Simulation summary

cubic Si5C3 (space group P-43m, #215), neutral silicon vacancy defect (Vac_Si) (next to 4 Si), supercell of 32 atoms, under silicon-rich conditions; WC (remark: doubtful: it includes the strain energy of another functional's geometry); E_form: 1.60 eV
cubic CuNiSi (space group F-43m, #216), neutral silicon vacancy defect (Vac_Si), 24-atom supercell, referenced to the pure elements; r²SCAN (remark: doubtful: it includes the strain energy of another functional's geometry); E_form: 2.93 eV
Zr3TiN4 (space group Pm-3m), neutral Ti-on-Zr antisite, 32-atom cell, from the pure elements; r²SCAN; E_form: 0.26 eV
cubic MoO3, neutral native molybdenum interstitial (Mo_i), supercell of 32 atoms, under oxygen-rich conditions; r²SCAN; E_form: 8.48 eV
orthorhombic Ti3TaSi2Ge2 (space group Pmmm, #47), neutral titanium vacancy defect (Vac_Ti) (site 1 of 3), 32-atom supercell, referenced to the pure elements; PET-MAD-S 1.6 (machine-learned potential); E_form: 1.33 eV
orthorhombic IrTiO4 (space group Pmmm, #47), neutral titanium vacancy defect (Vac_Ti) (site 1 of 2), 24-atom supercell, referenced to the pure elements; SevenNet-0 (machine-learned potential); E_form: 10.32 eV
trigonal ordered Mg0.5Zn0.5O (space group P3m1, #156), neutral oxygen vacancy defect (Vac_O) (next to 1 Mg and 3 Zn), 36-atom supercell at +1.5% equibiaxial strain parallel to (0001), pure elements as reservoirs; SevenNet-l3i5 (machine-learned potential); E_form: 4.58 eV
GaSb (space group P3m1), neutral Ga vacancy, 36-atom cell, Sb-rich; r²SCAN (remark: doubtful: it includes the strain energy of another functional's geometry); E_form: 1.75 eV
orthorhombic TaTiSi4 (space group Amm2, #38), neutral silicon vacancy defect (Vac_Si) (site 1 of 4), 30-atom supercell, referenced to the pure elements; GGA-PBEsol; E_form: -0.22 eV
tetragonal Al3As2Sb (space group I-4m2, #119), neutral antisite arsenic on the antimony sublattice (As_Sb), 30-atom supercell, referenced to the pure elements; GGA-PBEsol; E_form: -0.75 eV
monoclinic Al2GaN3 (space group Cm, #8), neutral hydrogen interstitial (H_i), 24-atom supercell, referenced to the pure elements; LDA (remark: doubtful: it includes the strain energy of another functional's geometry); E_form: 2.89 eV
BSb, neutral boron vacancy defect (Vac_B) in a sheet, supercell of 32 atoms, under boron-rich conditions; GGA-PBE (remark: doubtful: it includes the strain energy of another functional's geometry); E_form: 0.62 eV